Simulation summary

According to transition-state theory on rev-vdW-DF2//r2SCAN+rVV10 (no better than guessing on published processes), the initial uptake of tetrakis(dimethylamido)hafnium after the inhibitor butyl(dimethylamino)dimethylsilane (100 Pa; a layer with a one-molecule gap in each cell wherever it stays) on clean W(110) vs. a-Si3N4, σ(NH2) = 4.3 nm⁻², σ(NH) = 4.3 nm⁻² (precursor supplied at 10 Pa) (remark: this method missed its lab check on sticking probabilities; first steps on ideal surfaces, not a film's selectivity; one patch of a glass that a learned potential made; the limits are for a further step that takes 1 s or no time; the slab has a lower form; this approach missed its lab check on selectivity; uptake on W(110) is rough) has a lower limit of log10 of the uptake rate on W(110) over that on Si3N4 (250 °C) of -5.9, a lower limit of log10 of the uptake rate on W(110) over that on Si3N4 (350 °C) of -5.0, a upper limit of log10 of the uptake rate on W(110) over that on Si3N4 (250 °C) of -3.5 and a upper limit of log10 of the uptake rate on W(110) over that on Si3N4 (350 °C) of -2.9.